Crystal; Case; Method; Remark; Si-Cl distance in the transition state (breaking bond) [Å]; Magnitude of the transition state's imaginary frequency (rigid slab) [cm-1]; Net Bader charge on the adsorbate in the transition state [e]; Zero-point correction to the forward barrier [eV]
SiHCl3* → SiHCl2* + Cl* step on Co/Si-terminated CoSi(100) carrying 2.6 preadsorbed acetylacetonate (acac) ligands per nm²; 1.56 nm² cell, acac: acetylacetonate; rev-vdW-DF2; "a lower path may have been missed; DFT didn't follow the whole path"; 2.35; 82; -0.66; -0.02
SiCl4* dissociation to SiCl3* + Cl* over Si-precovered, Si-terminated tetragonal MoSi2(112) (16.9 adatoms/nm²); in-plane cell area 1.24 nm²; rev-vdW-DF2; "the layer has a lower arrangement that the search missed; the surface itself rearranges; counts from the reactant's rearranged layer; DFT didn't follow the whole path"; 2.10; 65; -0.20; -0.02